DFT results

r²SCAN run on AuTe2I (Pmma), crystal structure from r²SCAN, cell edges b, c, a in order of increasing length (remark: without dispersion, so weakly bound layers or chains may lie too far apart; its Fermi surface is small, so slight doping could change this greatly) finished: Sharvin conductance per unit area through the (111) plane = 0.0382 ×10¹⁵ S/m²
PBEsol run on La2IrIn8 (P4/mmm), r2SCAN structure finished: Sharvin conductance per unit area through the (001) plane = 0.268 ×10¹⁵ S/m², Sharvin conductance per unit area through the (100) plane = 0.466 ×10¹⁵ S/m², Sharvin conductance per unit area through the (110) plane = 0.488 ×10¹⁵ S/m², Sharvin conductance per unit area through the (101) plane = 0.454 ×10¹⁵ S/m², Sharvin conductance per unit area through the (111) plane = 0.475 ×10¹⁵ S/m²
HSE06 run on LaPtAl (Pnma), r2SCAN structure, axes b < a < c finished: Sharvin conductance per unit area through the (111) plane = 0.244 ×10¹⁵ S/m²
PBEsol run on Li2AgSn2 (I41/amd), r2SCAN-relaxed structure finished: Sharvin conductance per unit area through the (001) plane = 0.274 ×10¹⁵ S/m², Sharvin conductance per unit area through the (100) plane = 0.375 ×10¹⁵ S/m², Sharvin conductance per unit area through the (110) plane = 0.361 ×10¹⁵ S/m², Sharvin conductance per unit area through the (101) plane = 0.375 ×10¹⁵ S/m², Sharvin conductance per unit area through the (111) plane = 0.360 ×10¹⁵ S/m²
r²SCAN + SOC run on CaNi4Sn2 (I4/mcm), r2SCAN-relaxed structure finished: Sharvin conductance per unit area through the (001) plane = 0.556 ×10¹⁵ S/m², Sharvin conductance per unit area through the (100) plane = 0.368 ×10¹⁵ S/m², Sharvin conductance per unit area through the (110) plane = 0.360 ×10¹⁵ S/m², Sharvin conductance per unit area through the (101) plane = 0.501 ×10¹⁵ S/m², Sharvin conductance per unit area through the (111) plane = 0.457 ×10¹⁵ S/m²
r²SCAN + SOC run on SrZnSb2 (Pnma), r2SCAN structure, axes b < c < a (remark: without dispersion, so weakly bound layers or chains may lie too far apart; its Fermi surface is small, so slight doping could change this greatly) finished: Sharvin conductance per unit area through the (001) plane = 0.0153 ×10¹⁵ S/m², Sharvin conductance per unit area through the (100) plane = 0.0162 ×10¹⁵ S/m², Sharvin conductance per unit area through the (010) plane = 0.0165 ×10¹⁵ S/m², Sharvin conductance per unit area through the (110) plane = 0.0165 ×10¹⁵ S/m², Sharvin conductance per unit area through the (101) plane = 0.0153 ×10¹⁵ S/m², Sharvin conductance per unit area through the (011) plane = 0.0149 ×10¹⁵ S/m²
HSE06 run on RhSn4 (I41/acd), r2SCAN-relaxed structure finished: Sharvin conductance per unit area through the (001) plane = 0.270 ×10¹⁵ S/m², Sharvin conductance per unit area through the (100) plane = 0.330 ×10¹⁵ S/m², Sharvin conductance per unit area through the (110) plane = 0.349 ×10¹⁵ S/m², Sharvin conductance per unit area through the (101) plane = 0.335 ×10¹⁵ S/m², Sharvin conductance per unit area through the (111) plane = 0.350 ×10¹⁵ S/m²
LAK run on Zr2Ga3 (Fdd2), structure optimized with r2SCAN, axes chosen so that b > a > c finished: Sharvin conductance per unit area through the (111) plane = 0.436 ×10¹⁵ S/m²
LAK run on Mg5Ga2 (Ibam), structure optimized with r2SCAN, axes chosen so that b > a > c finished: Sharvin conductance per unit area through the (001) plane = 0.496 ×10¹⁵ S/m², Sharvin conductance per unit area through the (100) plane = 0.470 ×10¹⁵ S/m², Sharvin conductance per unit area through the (010) plane = 0.503 ×10¹⁵ S/m², Sharvin conductance per unit area through the (110) plane = 0.494 ×10¹⁵ S/m², Sharvin conductance per unit area through the (101) plane = 0.499 ×10¹⁵ S/m², Sharvin conductance per unit area through the (011) plane = 0.496 ×10¹⁵ S/m²
r²SCAN + SOC run on LuAlSi (Cmcm), r2SCAN-optimized geometry with lattice parameters a < c < b finished: Sharvin conductance per unit area through the (001) plane = 0.368 ×10¹⁵ S/m², Sharvin conductance per unit area through the (100) plane = 0.526 ×10¹⁵ S/m², Sharvin conductance per unit area through the (010) plane = 0.287 ×10¹⁵ S/m², Sharvin conductance per unit area through the (110) plane = 0.499 ×10¹⁵ S/m², Sharvin conductance per unit area through the (101) plane = 0.470 ×10¹⁵ S/m², Sharvin conductance per unit area through the (011) plane = 0.361 ×10¹⁵ S/m²
r²SCAN + SOC run on NbRh (Pmma), crystal structure from r²SCAN, cell edges b, c, a in order of increasing length finished: Sharvin conductance per unit area through the (001) plane = 0.896 ×10¹⁵ S/m², Sharvin conductance per unit area through the (100) plane = 0.678 ×10¹⁵ S/m², Sharvin conductance per unit area through the (010) plane = 0.964 ×10¹⁵ S/m², Sharvin conductance per unit area through the (110) plane = 0.970 ×10¹⁵ S/m², Sharvin conductance per unit area through the (101) plane = 0.885 ×10¹⁵ S/m², Sharvin conductance per unit area through the (011) plane = 1.02 ×10¹⁵ S/m²
HSE06 run on SrHg2 (Imma), r2SCAN-optimized geometry with lattice parameters a < b < c finished: Sharvin conductance per unit area through the (111) plane = 0.422 ×10¹⁵ S/m²
HSE06 run on B2 PdBe (Pm-3m) (remark: not checked against measurements; the lattice has imaginary phonons at 295 K in one or more functionals) finished: Sharvin conductance per unit area through the (001) plane = 0.901 ×10¹⁵ S/m², Sharvin conductance per unit area through the (110) plane = 0.875 ×10¹⁵ S/m², Sharvin conductance per unit area through the (111) plane = 0.900 ×10¹⁵ S/m², mean ballistic G/A, averaged over all planes = 0.889 ×10¹⁵ S/m²
HSE06 run on Ti2PbC (P63/mmc) (remark: not checked against measurements) finished: Sharvin conductance per unit area through the (0001) plane = 0.279 ×10¹⁵ S/m², Sharvin conductance per unit area through the (10-10) plane = 0.698 ×10¹⁵ S/m², Sharvin conductance per unit area through the (11-20) plane = 0.695 ×10¹⁵ S/m², Sharvin conductance per unit area through the (10-11) plane = 0.692 ×10¹⁵ S/m², mean ballistic G/A, averaged over all planes = 0.594 ×10¹⁵ S/m²
HSE06 run on NbPtGe (Pnma), structure optimized with r2SCAN, axes chosen so that c > a > b finished: Sharvin conductance per unit area through the (111) plane = 0.338 ×10¹⁵ S/m²
r²SCAN + SOC run on CsRh2As2 (I4/mmm), r2SCAN structure finished: Sharvin conductance per unit area through the (001) plane = 0.0943 ×10¹⁵ S/m², Sharvin conductance per unit area through the (100) plane = 0.339 ×10¹⁵ S/m², Sharvin conductance per unit area through the (110) plane = 0.330 ×10¹⁵ S/m², Sharvin conductance per unit area through the (101) plane = 0.328 ×10¹⁵ S/m², Sharvin conductance per unit area through the (111) plane = 0.325 ×10¹⁵ S/m²